r2SCAN+rVV10//rev-vdW-DF2 predicts that MoO2 adsorbed on Mo(110) precovered with 16.9 Si per nm² (1.12 nm² cell) (remark: the same calculation in rev-vdW-DF2 missed its lab check on clean surfaces; an adsorbed state may be short-lived) has a ΔE_ads relative to the clean surface (positive = weaker adsorption) of 1.65 eV.
RPBE//rev-vdW-DF2 predicts that CH2 adsorbed on the Ir(111) surface precovered with 7.8 × 10^14 CO/cm² (1.03 nm² cell) (remark: the same calculation in rev-vdW-DF2 missed its lab check on clean surfaces; the layer rearranges into a higher form than its reference, and a lower one may exist; an adsorbed state may be short-lived) has a ΔE_ads relative to the clean surface (positive = weaker adsorption) of 0.70 eV.
optB88-vdW//rev-vdW-DF2 predicts that adsorbed atomic H on (0001)-oriented ruthenium precovered with 1.9 × 10¹⁴ EtCp ligands/cm² (1.59 nm² cell) (remark: the same calculation in rev-vdW-DF2 missed its lab check on clean surfaces; the clean surface's cell may differ in width) has a ΔE_ads relative to the clean surface (positive = weaker adsorption) of 0.00 eV.
optB88-vdW//rev-vdW-DF2 gives the H adatom on Cp-covered Rh(111) (1.3 Cp nm⁻²) (1.57 nm² cell) (remark: the same calculation in rev-vdW-DF2 missed its lab check on clean surfaces; the clean surface's cell may differ in width) a ΔE_ads relative to the clean surface (positive = weaker adsorption) of 0.00 eV.